Calculated properties

Task: estimate the r²SCAN+rVV10+SOC result for Na substituting for Zr in ZrTiSn [P4/nmm] (1 in 8).
Answer: average DOS within approximately ±0.4 eV of the Fermi level 0.910 states/eV per atom